Relaxed structures from a DFT study of atomic O adsorbed on Ru(0001) precovered with 1.3 cod per nm²

They can include metastable forms and reference structures, such as a clean host or a free molecule. Learned potentials proposed many of the starting structures, and made any amorphous part.

A slab (C16H24ORu100), relaxed in rev-vdW-DF2 with the first 50 atoms held:
141
Lattice="13.5531 0 0 -6.7765 11.7373 0 0 0 25" pbc="T T F"
Ru 0 1.565 6
Ru 2.711 1.565 6
Ru 5.421 1.565 6
Ru 8.132 1.565 6
Ru 10.842 1.565 6
Ru -1.355 3.912 6
Ru 1.355 3.912 6
Ru 4.066 3.912 6
Ru 6.777 3.912 6
Ru 9.487 3.912 6
Ru -2.711 6.26 6
Ru 0 6.26 6
Ru 2.711 6.26 6
Ru 5.421 6.26 6
Ru 8.132 6.26 6
Ru -4.066 8.607 6
Ru -1.355 8.607 6
Ru 1.355 8.607 6
Ru 4.066 8.607 6
Ru 6.776 8.607 6
Ru -5.421 10.955 6
Ru -2.711 10.955 6
Ru 0 10.955 6
Ru 2.711 10.955 6
Ru 5.421 10.955 6
Ru 1.355 0.782 8.138
Ru 4.066 0.782 8.138
Ru 6.777 0.782 8.138
Ru 9.487 0.782 8.138
Ru 12.198 0.782 8.138
Ru 0 3.13 8.138
Ru 2.711 3.13 8.138
Ru 5.421 3.13 8.138
Ru 8.132 3.13 8.138
Ru 10.843 3.13 8.138
Ru -1.355 5.477 8.138
Ru 1.355 5.477 8.138
Ru 4.066 5.477 8.138
Ru 6.777 5.477 8.138
Ru 9.487 5.477 8.138
Ru -2.711 7.825 8.138
Ru 0 7.825 8.138
Ru 2.711 7.825 8.138
Ru 5.421 7.825 8.138
Ru 8.132 7.825 8.138
Ru -4.066 10.172 8.138
Ru -1.355 10.172 8.138
Ru 1.355 10.172 8.138
Ru 4.066 10.172 8.138
Ru 6.777 10.172 8.138
Ru 4.068 8.598 10.223
Ru 0.006 1.588 10.267
Ru 2.714 1.568 10.275
Ru 5.425 1.558 10.27
Ru 8.133 1.56 10.263
Ru 10.851 1.569 10.275
Ru -1.343 3.902 10.266
Ru 1.344 3.896 10.284
Ru 4.074 3.908 10.269
Ru 6.78 3.905 10.277
Ru 9.488 3.909 10.27
Ru 0.004 6.245 10.274
Ru -2.708 6.264 10.264
Ru 2.709 6.265 10.281
Ru 5.428 6.268 10.291
Ru 8.134 6.252 10.264
Ru -4.05 8.603 10.272
Ru -1.352 8.633 10.266
Ru 1.362 8.603 10.279
Ru 6.764 8.595 10.28
Ru -5.42 10.943 10.256
Ru -2.693 10.949 10.261
Ru -0.022 10.943 10.261
Ru 5.417 10.94 10.292
Ru 2.731 10.957 10.274
Ru 12.164 0.721 12.328
Ru 1.315 0.763 12.333
Ru 6.808 0.84 12.324
Ru 9.508 0.772 12.325
Ru 5.436 3.148 12.33
Ru 8.131 3.109 12.33
Ru 4.083 5.427 12.326
Ru 1.4 5.545 12.33
Ru 6.783 5.477 12.338
Ru 9.467 5.505 12.322
Ru -2.743 7.764 12.321
Ru 8.112 7.795 12.323
Ru -4.082 10.118 12.345
Ru 1.343 10.217 12.334
Ru 6.828 10.167 12.316
Ru 4.116 0.801 12.357
Ru 2.738 3.147 12.371
Ru 10.828 3.093 12.378
Ru -1.338 5.486 12.356
Ru 0.015 7.818 12.351
Ru 2.67 7.77 12.381
Ru 5.502 7.779 12.411
Ru 4.068 10.252 12.39
Ru 0.007 3.113 12.823
Ru -1.343 10.171 12.835
O 4.064 8.608 13.537
H 3.811 0.62 14.211
H 1.488 0.83 14.185
H 10.823 3.455 14.222
H -1.603 5.43 14.173
H 1.385 10.013 14.194
H -4.15 10.377 14.179
C 0.763 1.736 14.34
H 2.629 2.823 14.273
C -0.852 4.518 14.316
H 0.229 8.052 14.266
C -2.994 10.197 14.324
C 0.241 10.195 14.349
C 1.5 2.983 14.431
C -1.584 3.269 14.38
C -0.48 8.94 14.437
C -2.263 11.447 14.391
H 12.83 0.339 14.94
H 7.468 0.449 14.938
H 0.614 5.905 14.981
H -3.461 8.23 14.973
C -0.292 1.279 15.334
C 0.106 11.338 15.34
C 0.169 4.965 15.352
C -2.869 9.083 15.35
C 12.134 2.299 15.546
C 5.432 0.049 15.563
C 1.295 3.95 15.591
C -1.423 8.63 15.594
H 5.413 1.138 15.724
H 11.185 1.761 15.693
H 2.236 4.494 15.771
H -1.415 7.545 15.784
H 0.189 1.016 16.297
H -0.344 5.212 16.303
H -3.348 9.394 16.3
H 0.587 11.06 16.299
H -1.245 2.888 16.464
H 1.097 3.356 16.502
H -1.014 9.104 16.504
H -1.761 11.325 16.476

A slab (C16H24ORu100), relaxed in rev-vdW-DF2 with the first 50 atoms held:
141
Lattice="13.5531 0 0 -6.7765 11.7373 0 0 0 25" pbc="T T F"
Ru 0 1.565 6
Ru 2.711 1.565 6
Ru 5.421 1.565 6
Ru 8.132 1.565 6
Ru 10.842 1.565 6
Ru -1.355 3.912 6
Ru 1.355 3.912 6
Ru 4.066 3.912 6
Ru 6.777 3.912 6
Ru 9.487 3.912 6
Ru -2.711 6.26 6
Ru 0 6.26 6
Ru 2.711 6.26 6
Ru 5.421 6.26 6
Ru 8.132 6.26 6
Ru -4.066 8.607 6
Ru -1.355 8.607 6
Ru 1.355 8.607 6
Ru 4.066 8.607 6
Ru 6.776 8.607 6
Ru -5.421 10.955 6
Ru -2.711 10.955 6
Ru 0 10.955 6
Ru 2.711 10.955 6
Ru 5.421 10.955 6
Ru 1.355 0.782 8.138
Ru 4.066 0.782 8.138
Ru 6.777 0.782 8.138
Ru 9.487 0.782 8.138
Ru 12.198 0.782 8.138
Ru 0 3.13 8.138
Ru 2.711 3.13 8.138
Ru 5.421 3.13 8.138
Ru 8.132 3.13 8.138
Ru 10.843 3.13 8.138
Ru -1.355 5.477 8.138
Ru 1.355 5.477 8.138
Ru 4.066 5.477 8.138
Ru 6.777 5.477 8.138
Ru 9.487 5.477 8.138
Ru -2.711 7.825 8.138
Ru 0 7.825 8.138
Ru 2.711 7.825 8.138
Ru 5.421 7.825 8.138
Ru 8.132 7.825 8.138
Ru -4.066 10.172 8.138
Ru -1.355 10.172 8.138
Ru 1.355 10.172 8.138
Ru 4.066 10.172 8.138
Ru 6.777 10.172 8.138
Ru 8.123 6.267 10.244
Ru 0.001 10.954 10.229
Ru -0.005 1.595 10.27
Ru 2.695 1.57 10.265
Ru 5.433 1.561 10.274
Ru 8.126 1.562 10.285
Ru 10.85 1.571 10.27
Ru -1.337 3.901 10.261
Ru 1.337 3.903 10.262
Ru 4.068 3.921 10.265
Ru 6.775 3.898 10.271
Ru 9.477 3.921 10.275
Ru -0.01 6.242 10.272
Ru -2.72 6.255 10.274
Ru 2.712 6.259 10.262
Ru 5.418 6.267 10.258
Ru -4.086 8.601 10.268
Ru -1.359 8.623 10.284
Ru 1.36 8.619 10.282
Ru 4.073 8.603 10.283
Ru 6.779 8.601 10.28
Ru -2.7 10.942 10.29
Ru 2.704 10.949 10.304
Ru -5.424 10.958 10.277
Ru 5.418 10.955 10.283
Ru 1.406 0.735 12.324
Ru 4.03 0.796 12.31
Ru 9.519 0.806 12.32
Ru 5.416 3.103 12.326
Ru 8.133 3.089 12.325
Ru -1.383 5.544 12.326
Ru 4.078 5.475 12.309
Ru 6.75 5.454 12.326
Ru 9.469 5.495 12.339
Ru -2.662 7.846 12.321
Ru -0.008 7.776 12.319
Ru 2.654 7.831 12.324
Ru -4.027 10.2 12.33
Ru 4.024 10.171 12.345
Ru 6.801 10.185 12.327
Ru 12.197 0.78 12.367
Ru 6.777 0.868 12.407
Ru 2.746 3.096 12.358
Ru 10.805 3.142 12.358
Ru 1.328 5.513 12.375
Ru -1.427 10.132 12.405
Ru 1.42 10.131 12.407
Ru 5.388 7.843 12.474
Ru 8.144 7.841 12.459
Ru 0.014 3.124 12.826
O -0.004 10.96 13.536
H 10.802 2.959 14.209
H 2.802 3.377 14.178
H 6.685 5.003 14.189
H 1.649 5.338 14.214
H 12.002 1.02 14.277
C -1.601 3.17 14.331
C 1.642 3.183 14.322
H 9.144 5.981 14.323
C 8.218 6.64 14.295
H 6.87 10.474 14.293
C -0.859 1.929 14.441
C 0.916 4.438 14.376
C 5.327 8.89 14.401
H 4.42 9.547 14.445
C 4.998 7.504 14.599
C 8.558 8.012 14.59
H 3.916 7.335 14.715
H -3.913 8.168 14.712
H -2.045 5.175 14.886
C 7.054 5.855 14.872
H 2.098 1.219 14.989
C 6.508 9.637 14.983
C -1.464 4.33 15.304
C 1.521 2.083 15.363
C 5.798 6.523 15.441
C -0.017 4.789 15.531
C 7.769 8.938 15.499
C 0.071 1.658 15.621
H 7.477 5.208 15.669
H 5.118 5.688 15.683
H -0.006 5.881 15.671
H -5.097 9.753 15.784
H 6.107 10.25 15.817
H 0.047 0.587 15.866
H 2.013 2.4 16.304
H -1.951 4.071 16.266
H 6.042 6.993 16.41
H 7.533 8.411 16.442
H -0.338 2.18 16.504
H 0.394 4.348 16.456

A slab (C16H24ORu100), relaxed in rev-vdW-DF2 with the first 50 atoms held:
141
Lattice="13.5531 0 0 -6.7765 11.7373 0 0 0 25" pbc="T T F"
Ru 0 1.565 6
Ru 2.711 1.565 6
Ru 5.421 1.565 6
Ru 8.132 1.565 6
Ru 10.842 1.565 6
Ru -1.355 3.912 6
Ru 1.355 3.912 6
Ru 4.066 3.912 6
Ru 6.777 3.912 6
Ru 9.487 3.912 6
Ru -2.711 6.26 6
Ru 0 6.26 6
Ru 2.711 6.26 6
Ru 5.421 6.26 6
Ru 8.132 6.26 6
Ru -4.066 8.607 6
Ru -1.355 8.607 6
Ru 1.355 8.607 6
Ru 4.066 8.607 6
Ru 6.776 8.607 6
Ru -5.421 10.955 6
Ru -2.711 10.955 6
Ru 0 10.955 6
Ru 2.711 10.955 6
Ru 5.421 10.955 6
Ru 1.355 0.782 8.138
Ru 4.066 0.782 8.138
Ru 6.777 0.782 8.138
Ru 9.487 0.782 8.138
Ru 12.198 0.782 8.138
Ru 0 3.13 8.138
Ru 2.711 3.13 8.138
Ru 5.421 3.13 8.138
Ru 8.132 3.13 8.138
Ru 10.843 3.13 8.138
Ru -1.355 5.477 8.138
Ru 1.355 5.477 8.138
Ru 4.066 5.477 8.138
Ru 6.777 5.477 8.138
Ru 9.487 5.477 8.138
Ru -2.711 7.825 8.138
Ru 0 7.825 8.138
Ru 2.711 7.825 8.138
Ru 5.421 7.825 8.138
Ru 8.132 7.825 8.138
Ru -4.066 10.172 8.138
Ru -1.355 10.172 8.138
Ru 1.355 10.172 8.138
Ru 4.066 10.172 8.138
Ru 6.777 10.172 8.138
Ru 4.069 8.614 10.224
Ru 0.011 1.569 10.274
Ru 2.712 1.563 10.26
Ru 5.417 1.588 10.265
Ru 8.123 1.567 10.27
Ru 10.843 1.571 10.261
Ru -1.353 3.896 10.269
Ru 1.345 3.92 10.254
Ru 4.082 3.895 10.258
Ru 6.759 3.9 10.264
Ru 9.495 3.916 10.27
Ru -2.715 6.276 10.268
Ru -0.003 6.266 10.266
Ru 2.709 6.266 10.278
Ru 5.415 6.262 10.287
Ru 8.138 6.264 10.279
Ru -4.049 8.602 10.276
Ru -1.375 8.599 10.273
Ru 1.364 8.602 10.286
Ru 6.772 8.6 10.278
Ru -2.707 10.941 10.279
Ru 2.73 10.947 10.283
Ru 5.406 10.948 10.289
Ru -5.426 10.969 10.259
Ru -0.004 10.961 10.271
Ru 6.82 0.736 12.319
Ru 1.326 0.761 12.319
Ru 9.517 0.755 12.326
Ru 12.198 0.782 12.338
Ru 0.008 3.138 12.322
Ru 8.166 3.09 12.348
Ru 10.842 3.091 12.323
Ru 1.373 5.5 12.314
Ru 4.044 5.467 12.314
Ru 0.081 7.824 12.331
Ru 8.056 7.819 12.328
Ru 1.322 10.212 12.321
Ru 6.807 10.21 12.317
Ru 4.076 0.783 12.351
Ru 2.676 3.146 12.355
Ru -1.307 5.469 12.361
Ru 6.735 5.506 12.362
Ru 9.492 5.5 12.364
Ru 2.644 7.782 12.395
Ru 5.492 7.8 12.39
Ru -4.094 10.188 12.355
Ru -1.309 10.15 12.368
Ru 4.067 10.252 12.407
Ru 5.437 3.118 12.828
Ru -2.707 7.826 12.822
O 4.072 8.595 13.54
H 3.834 0.991 14.237
H 2.65 2.928 14.199
H 8.203 3.32 14.188
H -1.481 5.279 14.18
H 7.034 5.298 14.23
H 9.791 5.33 14.21
H -3.918 10.294 14.21
C 3.802 3.138 14.324
C 7.048 3.143 14.331
C -1.889 6.389 14.313
C -3.51 9.203 14.339
H -1.629 10.251 14.25
C 4.542 1.892 14.41
C 6.324 4.398 14.402
C -3.337 6.406 14.385
C -2.06 9.191 14.416
H 3.353 5.133 14.91
H 8.098 8.593 14.946
H 7.5 1.165 14.959
H 0.052 6.963 14.96
C 6.917 2.02 15.348
C 3.936 4.285 15.314
C -0.982 7.056 15.335
C -4.424 8.513 15.338
C 5.467 1.579 15.583
C 5.384 4.734 15.556
C 9.475 7.035 15.563
C -1.306 8.539 15.571
H 5.397 5.823 15.716
H 8.546 6.471 15.747
H -0.365 9.088 15.73
H 5.447 0.495 15.778
H 7.401 2.316 16.3
H 3.445 4.01 16.269
H -1.016 6.489 16.287
H -4.419 9.068 16.297
H 5.053 2.061 16.486
H 5.786 4.274 16.477
H -3.459 6.91 16.469
H -1.904 8.666 16.49

A slab (C16H24ORu100), relaxed in rev-vdW-DF2 with the first 50 atoms held:
141
Lattice="13.5531 0 0 -6.7765 11.7373 0 0 0 25" pbc="T T F"
Ru 0 1.565 6
Ru 2.711 1.565 6
Ru 5.421 1.565 6
Ru 8.132 1.565 6
Ru 10.842 1.565 6
Ru -1.355 3.912 6
Ru 1.355 3.912 6
Ru 4.066 3.912 6
Ru 6.777 3.912 6
Ru 9.487 3.912 6
Ru -2.711 6.26 6
Ru 0 6.26 6
Ru 2.711 6.26 6
Ru 5.421 6.26 6
Ru 8.132 6.26 6
Ru -4.066 8.607 6
Ru -1.355 8.607 6
Ru 1.355 8.607 6
Ru 4.066 8.607 6
Ru 6.776 8.607 6
Ru -5.421 10.955 6
Ru -2.711 10.955 6
Ru 0 10.955 6
Ru 2.711 10.955 6
Ru 5.421 10.955 6
Ru 1.355 0.782 8.138
Ru 4.066 0.782 8.138
Ru 6.777 0.782 8.138
Ru 9.487 0.782 8.138
Ru 12.198 0.782 8.138
Ru 0 3.13 8.138
Ru 2.711 3.13 8.138
Ru 5.421 3.13 8.138
Ru 8.132 3.13 8.138
Ru 10.843 3.13 8.138
Ru -1.355 5.477 8.138
Ru 1.355 5.477 8.138
Ru 4.066 5.477 8.138
Ru 6.777 5.477 8.138
Ru 9.487 5.477 8.138
Ru -2.711 7.825 8.138
Ru 0 7.825 8.138
Ru 2.711 7.825 8.138
Ru 5.421 7.825 8.138
Ru 8.132 7.825 8.138
Ru -4.066 10.172 8.138
Ru -1.355 10.172 8.138
Ru 1.355 10.172 8.138
Ru 4.066 10.172 8.138
Ru 6.777 10.172 8.138
Ru -1.359 3.904 10.249
Ru -2.709 10.954 10.228
Ru -0.018 1.564 10.251
Ru 2.717 1.563 10.287
Ru 5.407 1.552 10.289
Ru 8.133 1.573 10.276
Ru 10.845 1.577 10.277
Ru 1.364 3.92 10.266
Ru 4.068 3.921 10.255
Ru 6.767 3.917 10.255
Ru 9.491 3.905 10.277
Ru -2.709 6.245 10.271
Ru -0.008 6.259 10.285
Ru 2.715 6.253 10.287
Ru 5.425 6.258 10.279
Ru 8.114 6.252 10.28
Ru -4.065 8.614 10.292
Ru -1.351 8.62 10.284
Ru 1.356 8.608 10.287
Ru 4.059 8.616 10.287
Ru 6.78 8.611 10.274
Ru -0.012 10.944 10.287
Ru 2.705 10.948 10.272
Ru -5.417 10.952 10.278
Ru 5.419 10.97 10.275
Ru 1.327 0.81 12.305
Ru 6.812 0.791 12.315
Ru 9.444 0.779 12.326
Ru 0.032 3.127 12.328
Ru 2.715 3.091 12.315
Ru 5.399 3.098 12.338
Ru 8.095 3.132 12.329
Ru -1.355 5.485 12.349
Ru 1.314 5.492 12.32
Ru 9.496 5.519 12.31
Ru -2.71 7.761 12.325
Ru -0.012 7.837 12.343
Ru 8.181 7.847 12.335
Ru 5.439 7.854 12.326
Ru 6.83 10.147 12.323
Ru 1.31 10.158 12.339
Ru 4.061 10.188 12.345
Ru 4.049 0.849 12.394
Ru 2.68 7.822 12.355
Ru -4.131 10.134 12.4
Ru -1.286 10.132 12.412
Ru 12.2 0.729 12.461
Ru 10.818 3.138 12.487
Ru 4.024 5.508 12.458
Ru 6.774 5.5 12.472
O -2.716 10.95 13.547
H 0.421 3.133 14.241
H 5.502 8.24 14.242
C 11.257 0.064 14.319
H 9.104 0.64 14.255
H 5.248 2.765 14.273
C 3.933 6.656 14.329
C -1.735 3.685 14.387
H 7.68 3.696 14.385
C 6.784 4.373 14.361
H -1.609 4.798 14.434
H 3.017 7.323 14.367
H 4.354 10.672 14.352
C 12.634 0.437 14.565
C 10.461 3.29 14.643
C 3.576 5.279 14.573
C 7.136 5.746 14.613
H 2.488 5.14 14.683
H 8.218 5.903 14.739
H 6.522 11.302 14.674
H 9.8 4.154 14.796
C 10.024 0.7 14.934
C -0.484 3.027 14.936
C 5.605 3.617 14.947
C 5.107 7.409 14.926
C -0.455 1.583 15.451
C 10.038 2.116 15.511
C 4.342 4.315 15.464
C 6.345 6.705 15.486
H 9.675 0.012 15.732
H 0.606 1.383 15.683
H 3.646 3.495 15.713
H 4.692 8.051 15.732
H 8.996 2.308 15.823
H 6.007 3.003 15.782
H -0.127 3.679 15.761
H 7.037 7.519 15.764
H 12.573 1.53 16.422
H 10.624 2.126 16.448
H 4.567 4.811 16.425
H 6.085 6.203 16.435

A slab (C16H24Ru100), relaxed in rev-vdW-DF2 with the first 50 atoms held:
140
Lattice="13.5531 0 0 -6.7765 11.7373 0 0 0 25" pbc="T T F"
Ru 0 1.565 6
Ru 2.711 1.565 6
Ru 5.421 1.565 6
Ru 8.132 1.565 6
Ru 10.842 1.565 6
Ru -1.355 3.912 6
Ru 1.355 3.912 6
Ru 4.066 3.912 6
Ru 6.777 3.912 6
Ru 9.487 3.912 6
Ru -2.711 6.26 6
Ru 0 6.26 6
Ru 2.711 6.26 6
Ru 5.421 6.26 6
Ru 8.132 6.26 6
Ru -4.066 8.607 6
Ru -1.355 8.607 6
Ru 1.355 8.607 6
Ru 4.066 8.607 6
Ru 6.776 8.607 6
Ru -5.421 10.955 6
Ru -2.711 10.955 6
Ru 0 10.955 6
Ru 2.711 10.955 6
Ru 5.421 10.955 6
Ru 1.355 0.782 8.138
Ru 4.066 0.782 8.138
Ru 6.777 0.782 8.138
Ru 9.487 0.782 8.138
Ru 12.198 0.782 8.138
Ru 0 3.13 8.138
Ru 2.711 3.13 8.138
Ru 5.421 3.13 8.138
Ru 8.132 3.13 8.138
Ru 10.843 3.13 8.138
Ru -1.355 5.477 8.138
Ru 1.355 5.477 8.138
Ru 4.066 5.477 8.138
Ru 6.777 5.477 8.138
Ru 9.487 5.477 8.138
Ru -2.711 7.825 8.138
Ru 0 7.825 8.138
Ru 2.711 7.825 8.138
Ru 5.421 7.825 8.138
Ru 8.132 7.825 8.138
Ru -4.066 10.172 8.138
Ru -1.355 10.172 8.138
Ru 1.355 10.172 8.138
Ru 4.066 10.172 8.138
Ru 6.777 10.172 8.138
Ru -1.36 3.904 10.248
Ru -0.012 1.562 10.257
Ru 2.706 1.565 10.274
Ru 5.418 1.554 10.274
Ru 8.125 1.569 10.279
Ru 10.844 1.578 10.278
Ru 1.365 3.918 10.265
Ru 4.068 3.918 10.257
Ru 6.767 3.918 10.252
Ru 9.492 3.903 10.279
Ru -2.708 6.254 10.276
Ru -0.008 6.259 10.286
Ru 2.716 6.255 10.286
Ru 5.423 6.26 10.277
Ru 8.113 6.253 10.281
Ru -4.063 8.604 10.278
Ru -1.356 8.608 10.27
Ru 1.351 8.609 10.293
Ru 4.058 8.616 10.289
Ru 6.782 8.613 10.28
Ru 2.705 10.95 10.272
Ru -5.425 10.959 10.264
Ru -2.71 10.952 10.271
Ru -0.003 10.955 10.272
Ru 5.42 10.97 10.275
Ru 1.387 0.781 12.316
Ru 4.05 0.766 12.332
Ru 6.759 0.756 12.324
Ru 9.44 0.786 12.329
Ru 0.026 3.126 12.328
Ru 2.706 3.104 12.309
Ru 5.399 3.107 12.332
Ru 8.099 3.137 12.328
Ru 1.317 5.49 12.319
Ru 9.496 5.519 12.31
Ru -2.714 7.825 12.336
Ru -0.013 7.826 12.34
Ru 8.176 7.841 12.334
Ru 5.442 7.856 12.326
Ru 6.823 10.15 12.323
Ru -4.067 10.172 12.334
Ru -1.353 10.174 12.342
Ru 1.321 10.161 12.336
Ru 4.062 10.184 12.345
Ru -1.359 5.48 12.352
Ru 2.672 7.825 12.355
Ru 12.197 0.733 12.46
Ru 10.816 3.136 12.488
Ru 4.024 5.508 12.462
Ru 6.774 5.5 12.472
H 9.1 0.665 14.247
H 5.248 2.738 14.235
H 0.435 3.131 14.225
C 11.253 0.073 14.324
C 6.791 4.354 14.343
C 3.934 6.633 14.345
H 5.498 8.213 14.259
C -1.725 3.694 14.37
H 7.691 3.678 14.368
H -1.598 4.81 14.419
H 3.022 7.299 14.382
H 4.349 10.683 14.356
C 12.629 0.446 14.565
C 10.469 3.303 14.637
C 3.58 5.254 14.575
C 7.14 5.726 14.611
H 2.493 5.11 14.687
H 8.222 5.883 14.739
H 6.519 11.311 14.671
H 9.814 4.171 14.797
C 10.02 0.716 14.928
C -0.474 3.035 14.92
C 5.612 3.588 14.916
C 5.109 7.383 14.944
C -0.452 1.594 15.444
C 4.352 4.279 15.449
C 10.044 2.131 15.508
C 6.349 6.675 15.495
H 9.661 0.029 15.723
H 0.608 1.389 15.674
H 6.015 2.957 15.736
H 3.658 3.456 15.692
H -0.111 3.691 15.739
H 9.005 2.329 15.823
H 7.041 7.487 15.781
H 4.697 8.019 15.756
H 12.577 1.55 16.416
H 10.633 2.136 16.442
H 4.584 4.763 16.415
H 6.091 6.163 16.439
